{"compound": "Cs2Ba2STe2", "space_group": "C2/m", "system": "on the lattice of Cs2Pb2STe2", "method": "r²SCAN", "mean nearest-neighbour (NN) spacing [Å]": 3.161, "average first-shell bond length around the Ba site [Å]": 2.794}
{"compound": "HfZrTiNi4As3P", "space_group": "Pm", "system": "+2% biaxial strain in the (001) plane, other dimensions held", "method": "r²SCAN", "mean nearest-neighbour (NN) spacing [Å]": 2.440, "shortest As–neighbor distance in the first coordination shell [Å]": 2.383, "maximum first-shell As–neighbour separation r_max [Å]": 2.801}
{"compound": "rock-salt tin monoselenide", "space_group": "Fm-3m", "system": "+2.25% biaxial strain in the (111) plane, other dimensions held", "method": "PBEsol", "mean nearest-neighbour (NN) spacing [Å]": 3.018, "shortest Se–neighbor distance in the first coordination shell [Å]": 3.018, "maximum first-shell Se–neighbour separation r_max [Å]": 3.018}
{"compound": "CrPt4Au3", "space_group": "I4/mmm", "system": "on the lattice of CrPt4Cu3", "method": "PBEsol", "mean nearest-neighbour (NN) spacing [Å]": 2.613, "average of the 12 shortest interatomic distances from the Au site [Å]": 2.678}
{"compound": "PtPd3Ge4", "space_group": "Pm", "system": "+1.12% shear strain between [100] and [010]", "method": "r²SCAN", "mean nearest-neighbour (NN) spacing [Å]": 2.489, "shortest Pt–neighbor distance in the first coordination shell [Å]": 2.484, "maximum first-shell Pt–neighbour separation r_max [Å]": 3.010}
{"compound": "MoWO6", "space_group": "P4mm", "system": "-2.4% uniaxial strain along [110], other dimensions held", "method": "r²SCAN", "mean nearest-neighbour (NN) spacing [Å]": 1.799, "shortest Mo–neighbor distance in the first coordination shell [Å]": 1.704, "maximum first-shell Mo–neighbour separation r_max [Å]": 1.907}
{"compound": "Cu2GaAlSe4", "space_group": "Aem2", "system": "on the lattice of Cu2InAlSe4", "method": "r²SCAN", "mean nearest-neighbour (NN) spacing [Å]": 2.424, "average of the 4 shortest interatomic distances from the Ga site [Å]": 2.490}
{"compound": "Fe4Co2SiGe", "space_group": "P-4m2", "system": "+6.75% shear strain between [001] and [100]", "method": "r²SCAN", "mean nearest-neighbour (NN) spacing [Å]": 2.351, "shortest Fe–neighbor distance in the first coordination shell [Å]": 2.344, "maximum first-shell Fe–neighbour separation r_max [Å]": 2.876}
{"compound": "Ti5Pt", "space_group": "C2/m", "system": "on the lattice of V5Pt", "method": "PBEsol", "mean nearest-neighbour (NN) spacing [Å]": 2.567, "average first-shell bond length around the Ti site [Å]": 2.728}
{"compound": "GeBi6Te10", "space_group": "R-3m", "system": "-3.6% biaxial strain in the (0001) plane, other dimensions held", "method": "r²SCAN+D3(BJ)", "mean nearest-neighbour (NN) spacing [Å]": 3.022, "shortest Bi–neighbor distance in the first coordination shell [Å]": 3.014, "maximum first-shell Bi–neighbour separation r_max [Å]": 3.216}
{"compound": "ZrTiGe2O8", "space_group": "I-4", "system": "+2.4% biaxial strain in the (001) plane, other dimensions held", "method": "HSE06", "mean nearest-neighbour (NN) spacing [Å]": 1.843, "shortest Zr–neighbor distance in the first coordination shell [Å]": 2.135, "maximum first-shell Zr–neighbour separation r_max [Å]": 2.302}
{"compound": "Sc7Ge2Te2", "space_group": "Imm2", "system": "+1.5% uniaxial strain along [001], other dimensions held", "method": "r²SCAN", "mean nearest-neighbour (NN) spacing [Å]": 2.814, "shortest Te–neighbor distance in the first coordination shell [Å]": 2.872, "maximum first-shell Te–neighbour separation r_max [Å]": 3.084}
{"compound": "Mn4Pt2CuAg", "space_group": "C222", "system": "+3% biaxial strain in the (001) plane, other dimensions held", "method": "PBEsol", "mean nearest-neighbour (NN) spacing [Å]": 2.627, "shortest Ag–neighbor distance in the first coordination shell [Å]": 2.657, "maximum first-shell Ag–neighbour separation r_max [Å]": 2.783}
{"compound": "Sr3Mg4La", "space_group": "P4/mmm", "system": "on the lattice of Ba3Mg4La", "method": "r²SCAN", "mean nearest-neighbour (NN) spacing [Å]": 3.664, "average of the 14 shortest interatomic distances from the Sr site [Å]": 3.979}
{"compound": "Pb3Zn3S2Te4", "space_group": "P4mm", "system": "on the lattice of Pb3Cd3S2Te4", "method": "r²SCAN", "mean nearest-neighbour (NN) spacing [Å]": 2.727, "average first-shell bond length around the Zn site [Å]": 3.044}
{"compound": "TiNiAl3", "space_group": "P3m1", "system": "on the lattice of TiAgAl3", "method": "r²SCAN", "mean nearest-neighbour (NN) spacing [Å]": 2.638, "average of the 11 shortest interatomic distances from the Ni site [Å]": 2.746}